Calculated properties

orthorhombic SrBi2Ta2O9 (110) deposited on orthorhombic Ca2SnO4 (010) was studied in r²SCAN+rVV10, where its work of separation W_sep equals 1.67 J/m², its minimum interfacial distance equals 2.19 Å and its interface dipole potential step ΔV equals 1.11 eV.
Within r²SCAN+rVV10, cubic SnF3 (100) deposited on tetragonal Cu2CdSiTe4 (001) is found to have a work of separation W_sep of 0.333 J/m², a minimum interfacial distance of 2.35 Å and an interface dipole potential step ΔV of 0.486 eV.
Within r²SCAN+rVV10, hexagonal Zr (10-10) deposited on orthorhombic NiSi (011) is found to have a work of separation W_sep of 5.09 J/m², a minimum interfacial distance of 2.67 Å and a contact potential difference Φ(Zr) − Φ(NiSi) of -0.960 eV.
Within r²SCAN+rVV10, P42/mnm CrO2(100) on I4/mmm WSi2(001) is found to have a work of separation W_sep of 3.48 J/m², a minimum interfacial distance of 1.63 Å and a contact potential difference Φ(CrO2) − Φ(WSi2) of 1.79 eV.
Within r²SCAN+rVV10, orthorhombic As2O5 (110) deposited on rhombohedral B (10-11) is found to have a work of separation W_sep of 3.10 J/m², a minimum interfacial distance of 1.38 Å and an interface dipole potential step ΔV of 1.63 eV.
Within r²SCAN+rVV10, Fm-3m Au(100) on Fm-3m HfN(100) is found to have a work of separation W_sep of 2.61 J/m², a minimum interfacial distance of 2.74 Å and a contact potential difference Φ(Au) − Φ(HfN) of 3.04 eV.
Within r²SCAN+rVV10, tetragonal PdHg (101) deposited on rhombohedral CaSnF6 (11-20) (remark: this method failed a lab check: work of separation) is found to have a work of separation W_sep of 0.388 J/m².
cubic HoTl (110) deposited on cubic ZnS (110) was studied in r²SCAN+rVV10 (remark: this method failed a lab check: work of separation), where its work of separation W_sep equals 1.59 J/m².